Formula	Symmetry	System	Method	Remark	Result
CaF2(111) surface	-	ligand transfer F* + BCl3 → Cl* + BFCl2, which hands Cl to a top Ca atom (originally bonded to 7 F), 1.52 nm² cell	rev-vdW-DF2//r²SCAN+rVV10	not checked against measurements	E_ads before reaction (negative = bound) -1.06 eV; net reaction energy including product desorption, relative to the separated reactants -0.66 eV; reaction energy from the separated reactants to the adsorbed products, before desorption -0.90 eV; E_des of the gaseous product 0.24 eV
individual copper atom adsorbed on W(110) with 1/4 ML of copper embedded in the first atomic layer	-	-	PBEsol	the same calculation in r2SCAN+rVV10 missed its lab check on metal adatoms; the added element's arrangement is assumed	energy of adsorption from the free atom (negative for stable adsorption) -3.992 eV
the gas-phase dissociative electron attachment e⁻ + AlCl2(OCH2CF3) → AlCl2 + OCH2CF3⁻	-	-	ωB97M-V//ωB97X-D3(BJ)	not checked against measurements	minimum energy thermochemically required for the reaction at 0 K 2.63 eV
Ti(CH3)Cl* → TiCl* + CH3* on Al-terminated γ-TiAl(110)	-	-	harmonic transition-state theory on RPBE//rev-vdW-DF2	-	log₁₀(k_−1/s⁻¹), reverse step, per site with θ = 1 for each reacting adsorbate, T = 300 °C 8.1
splitting of Rh(CH2CHCH)(CO)2* into co-products Rh(CO)2* and CH2CHCH* on the (111) face of rhodium	-	-	rev-vdW-DF2	DFT didn't follow the whole path	rhodium-carbon distance in the activated complex (bond being broken) 3.49 Å; modulus of the imaginary harmonic frequency of the transition structure on a rigid slab 79 cm^-1; q_ads(TS), net Bader charge -0.57 e; ZPVE correction to the forward barrier height -0.07 eV
β-Si3N4(0001) with 6.0 NH2 and 6.0 NH per nm²	-	band of the antisymmetric C-H stretch of CH3 bonded to O (mixed with the symmetric C-H stretch of CH3 bonded to C; 2 modes per cell) at the reacting site after the step N-H* + Hf(MeCp)2Me(OMe) → N-Hf(MeCp)2(OMe)* + CH4, 1.5 nm² cell	rev-vdW-DF2	the product may have lower forms	average bond length for the stretching mode 1.106 Å
monoclinic Al7BN8	#8	Sb substituting for Al, an ordered alloy, on the 4b site with 4 N neighbours at a mean 1.90 Å	HSE06	a charge may not be stable; the carriers may be the host's own; the host's gap may be too narrow	(-3/-2) defect level above the top of the valence band 5.01 eV; (-3/-2) defect level below the bottom of the conduction band 0.04 eV
perovskite-type SrTiO3 in which tin replaces 2 of the titanium atoms in 8 formula units	-	one quasi-random cell, stress-free, space group Cmc21, pseudocubic axes a ≤ b ≤ c, single domain at 0 K and fixed strain	r²SCAN+rVV10 with PBEsol's Born charges and ε∞	this method missed its lab check; the cell is polar, so this may be a frozen ferroelectric's response; its symmetry isn't settled; omits the quantum motion that keeps real SrTiO3 non-polar	dielectric constant along c between fields of ±1 MV/cm 128; ΔPc at 1 MV/cm 11.26 μC cm⁻²; charged energy density for a c-axis field of 1 MV/cm 3.40 J/cm³
an isolated pair of neutral Zn and Mo atoms	-	lowest electronic state found, the interaction energy over the bare nuclei's repulsion	scalar-relativistic r²SCAN	not checked against measurements	screening function at an interatomic distance of 2.2 Å 5.78e-05; screening function at an interatomic distance of 2.4 Å -2.26e-05; screening function at an interatomic distance of 2.6 Å -5.79e-05
attack of H3PO4(aq) that breaks the Si–N bond of Si(NH2)2F-NHSiH3 (a cluster representing silicon nitride)	-	3 further explicit waters, etchant at 1 mol/L, associative path	LC-ωPBE-D3(BJ)/SMD//B3LYP-D4	this method missed its lab check	ΔG of the reactant complex vs. separated reactants (25 °C) 5.5 kJ/mol; activation free energy from the separated reactants to the first transition state (Si–O bond formation) at 25 °C 6.5 kJ/mol; relative free energy ΔG of the adduct IM1 at 25 °C (separated reactants taken as zero) -39.7 kJ/mol; relative Gibbs energy of TS2 (2 H transfers, 25 °C, separated reactants = 0) -24.3 kJ/mol; ΔG of the second intermediate vs. separated reactants (adduct, 25 °C) -60.9 kJ/mol; ΔG‡ for Si-O bond formation via TS3 measured from the separated reactants at 25 °C -37.9 kJ/mol
Ru	P63/mmc	free-standing 1.17 nm thick (10-10) film, 10 atomic layers, both faces Ru-terminated and cut 0.78 Å above the next layer, with 8.7 O atoms/nm² adsorbed in an ordered layer on the top face, 300 K, current along [1-210]	PBEsol on rescaled r²SCAN geometries	not checked against measurements; functionals differ widely on its moments	ballistic Landauer conductance per width 18.3 G₀/nm; ballistic Landauer conductance per cross-sectional area G/A 1.22 ×10¹⁵ S/m²; specific ballistic conductance (G/A) divided by its bulk value 0.828; ratio of electrical conductivity to that of the bulk for a common constant relaxation time 0.597; majority-spin fraction of the ballistic conductance 50 %; G_bal/G_bal,clean along the same crystal direction 0.870
isolated Zr atom on defective free-standing ML 1H-MoS2 (one V_S, upper S sublayer)	-	-	rev-vdW-DF2 on r²SCAN+rVV10 geometries	not checked against measurements	penetration barrier from above, relative to the landing site 5.21 eV; out-of-plane diffusion barrier across the sheet from the bottom side, from the landing site 1.87 eV
(33-62) twin boundary in WC-type MoP	-	-	PBEsol	not checked against measurements	grain boundary formation energy 1.839 J m-2
4H-silicon carbide	-	Cl substituting for C, on the hexagonal site of C, net spin 1 μB at charge 0 and 0 μB at charge -1	DD-r²SCAN	-	mass-weighted displacement ΔQ between charge states 0 and -1 1.03 amu^½ Å; maximum atomic displacement between charge states 0 and -1 0.13 Å
polar Pca2₁ phase of HfO2 with 6.25 cat.% Sc and compensating vacancies on 1.56% of O sites	-	stress-free, one quasi-random Hf30Sc2O63 cell, lowest unconstrained path found for polarization reversal in 32 formula units	LDA	not checked against measurements	polarization switching barrier 50.9 meV per formula unit
a-InGaZnO (In:Ga:Zn = 10:1:1)	-	O atom (bonded to 3 In and 1 Zn at 2.01 to 2.36 Å), defect-free, quenched sample 1	r²SCAN with semicore states	such values missed their lab check; a learned potential made the glass	nuclear quadrupole coupling constant C_Q of ¹⁷O -2.69 MHz
neutral Br-loss channel leading to the loose ion–neutral complex [GaBr2·THF]⁻ in gas-phase DEA to GaBr3·THF	-	thf: tetrahydrofuran	PBE0-D3(BJ)//ωB97X-D3(BJ)	not checked against measurements	minimum energy thermochemically required for the reaction at 0 K 1.20 eV
N dangling bond (backed by three Ga) near the interface of SiO2 on the polar faces of Al0.25Ga0.75N	-	1.0 Å into the Al0.25Ga0.75N from interface 2, the N face, (000-1), of Al0.25Ga0.75N against SiO2, total charge 0, reaction: N• + H2 → N-H + H	r²SCAN + harmonic transition-state theory	one path at one site in one model; only H's modes are counted; no tunnelling; not checked against measurements	forward kinetic isotope effect, kH/kD, at 125 °C 3.1; forward kinetic isotope effect, kH/kD, at 400 °C 2.3; hydrogen/deuterium rate ratio of the back reaction at 125 °C 2.2; hydrogen/deuterium rate ratio of the back reaction at 400 °C 1.8
hexagonal Al3Zr4	#191	-	PBEsol	not checked against measurements	SF, summed over both spins 19.8 Å⁻²; Fermi velocity averaged over the Fermi surface 5.04 ×10⁵ m/s; electronic density of states at the Fermi energy, N(EF) 0.532 states/(eV atom)
cubic silver (Ag)	#225	free-standing [100] NW (diameter 1.06 nm), 21 atoms per repeat, 300 K, current along the wire	r2SCAN	not checked against measurements	ballistic conductance 9.89 G₀; ballistic Landauer conductance per cross-sectional area G/A 0.866 ×10¹⁵ S/m²; specific ballistic conductance (G/A) divided by its bulk value 1.01; ratio of electrical conductivity to that of the bulk for a common constant relaxation time 0.795
triclinic HZO (HfZrO4)	#2	C at an interstitial site, an ordered alloy, in the growth that favours it most, with chemical potentials relative to the elements of 0 eV for C	r²SCAN with HSE06 band edges	a lower state may be missing; not checked against measurements	formation energy (charge +3, Fermi level at VBM) -2.59 eV; formation energy (charge +2, Fermi level at VBM) -1.23 eV; formation energy (charge +1, Fermi level at VBM) 2.12 eV; formation energy (charge 0, Fermi level at VBM) 5.59 eV; defect formation energy E^f for a mid-gap Fermi level 4.15 eV
the reaction SiH3* → SiH2* + H* on Mo(111)	-	-	harmonic transition-state theory on RPBE//rev-vdW-DF2	-	base-10 logarithm of the forward reaction rate constant in s⁻¹ at 200 °C 10.7; base-10 logarithm of the forward reaction rate constant in s⁻¹ at 300 °C 11.2; base-10 logarithm of the forward reaction rate constant in s⁻¹ at 400 °C 11.5; log₁₀(k_−1/s⁻¹), reverse step, per site with θ = 1 for each reacting adsorbate, T = 300 °C 8.5
polar Pca2₁ phase of ZrO2 with 3.12 cat.% Ni and compensating vacancies on 1.56% of O sites	-	stress-free, one quasi-random Zr31NiO63 cell, lowest unconstrained path found for polarization reversal in 32 formula units	PBEsol	not checked against measurements; its saddle is one of uniform reversal	polarization switching barrier 31.8 meV per formula unit
gaseous Ir(C5Me5)	-	name: (pentamethylcyclopentadienyl)iridium	r²SCAN-D4//ωB97X-D3(BJ)	not checked against measurements	anion VDE 0.99 eV
the gas-phase ion-pair formation e⁻ + PtI3 → PtI2⁺ + I⁻ + e⁻	-	-	r²SCAN-D4//ωB97X-D3(BJ)	not checked against measurements	minimum energy thermochemically required for the reaction at 0 K 7.74 eV
two-atom system of uncharged V and Y in free space	-	lowest electronic state found, classical scattering by the repulsive part of the potential, Y striking V at rest, by laboratory energy	scalar-relativistic r²SCAN	not checked against measurements	nuclear stopping cross-section εn at an incident energy of 275 eV 492 eV Å²; nuclear stopping cross-section εn at an incident energy of 824 eV 926 eV Å²; nuclear stopping cross-section εn at an incident energy of 2745 eV 1670 eV Å²; nuclear stopping cross-section εn at an incident energy of 8236 eV 2480 eV Å²
Br-atom loss on electron ionization of gaseous CHBr2 (products: CHBr⁺ + Br + 2 e⁻)	-	-	ωB97M-V//ωB97X-D3(BJ)	not checked against measurements	minimum energy thermochemically required for the reaction at 0 K 11.90 eV
F-43m 3C-SiC with In impurities filling 6.25% of the Si sites (N_In = 3.0×10²¹ cm⁻³)	-	periodic array of neutral dopants, at the undoped r2SCAN lattice, no spin-orbit coupling	TASK on r²SCAN geometries	the same calculation in HSE06 missed its lab check	conductivity effective mass of the undoped host with the same number of holes in the rigid-band model 0.698 mₑ; rigid-band unscreened plasma energy of the pristine host at equal hole density 2.44 eV
gaseous FeI2(CO)3⁺	-	doublet, rearranged, cation of: tricarbonyldiiodoiron	PBE0-D3(BJ)//ωB97X-D3(BJ)	the quartet is spin-contaminated, so the true gap may differ much; a ground state's spin is unsure; lacks the spin-orbit correction	ΔE_elec (quartet − doublet) 0.10 eV
2×1-reconstructed Si(100) with both atoms of each dimer terminated by one H apiece	-	reaction Si-H* + Ru(chd)(CO)3 → Si-Ru(CO)3(chd·H)* (Ru(chd)(CO)3 = tricarbonyl(1,3-cyclohexadiene)ruthenium), 1.18 nm² cell	optB88-vdW//r²SCAN+rVV10	not checked against measurements	reaction energy with the products still adsorbed, referenced to the separated reactants -0.27 eV
gas-phase oxidative-addition pathway from Co(CO)3 + H2O to CoH(OH)(CO)3	-	-	PW6B95-D3(BJ)//ωB97X-D3(BJ)	the same calculation in ωB97M-V missed its lab check on transition metals' reaction enthalpies	reaction enthalpy ΔHr (298 K) 47.1 kJ/mol
CH3C(CH2)OH(ads) on NiSi(111) with Ni/Si termination	-	-	optB88-vdW//rev-vdW-DF2	the same calculation in rev-vdW-DF2 missed its lab check	adsorption energy E_ads (negative = bound) -1.75 eV; formation energy relative to CH4(g), H2O(g) and H2(g) 1.56 eV